(111) AuCu3-type YSn$_{3}$ surface (space group Pm-3m, #221), 10.7-Å-thick slab
functional: GGA-PBE
theoretical band gap: 0.0 eV